First-principles data

HSE06 gives the Sc₃GeTe₂(010) surface (space group No. 15) (18.1 Å film) a computed band gap of 0.00 eV.
MACE-MPA-0 (machine-learned potential) gives La4Zn4Al3In (space group Pm) a compression modulus of 55 GPa.
r²SCAN gives a substitutional phosphorus impurity at the arsenic site in Si₃As₄ (space group No. 215) (1 in 16) a substitution energy E_sub of -0.11 eV.
SOGGA gives ScAlTa2O8 (space group Cmmm) a harmonic mean of the directional hole effective masses of 1.945 m₀.
HSE06 gives a (100) film of WPd3 (about 9 Å thick ({0001} on the underlying hexagonal axes)) a N(E) within ~0.2 eV of EF of 0.574 states/eV per atom.
PET-MAD-S 1.6 (machine-learned potential) gives Ru5PdGa5Pb (space group P1) (far pair) (remark: doubtful: the cell, or its vacuum, may be too small for this result) an E(pair) − E(isolated defects) of 0.028 eV.
r²SCAN predicts that HfZrPt₁₆ (space group No. 12) has a cell volume per atom of 15.7 Å3/atom.
HSE06 gives neutral antisite arsenic on the phosphorus sublattice (site 2 of 2) in In₅NP₂As₂ (space group No. 8) (30-atom cell) a computed gap between the highest occupied and lowest unoccupied levels of 0.097 eV.